compound & symmetry & system & experimental value & method & result \\
\hline
cesium nickel trichloride & P6_3/mmc & [0001] axis strained uniaxially by +1.2% & - & r2SCANh & net magnetization 0.40 μ_B/atom \\
hexagonal sodium bismuthide & P6_3/mmc & - & - & PBEsol & volume 30.6 Å^3/atom \\
TaWMo2P4 & Pmm2 & (001) biaxial strain, ε = +1.6% & - & RPBE & average DOS within approximately ±0.2 eV of the Fermi level 0.402 states/eV per atom; E_strained − E_unstrained 10.06 meV atom⁻¹; avg. in-plane stress (+ = tension) 6.485 GPa \\
2H-aluminium phosphide & - & under 1.5 GPa pressure & AlP (F-43m) at ambient pressure: electronic permittivity 7.54 & PBEsol & softest optical mode frequency at q = 0 (negative if unstable) 94.75 1/cm; average electronic part of the relative permittivity 8.396 \\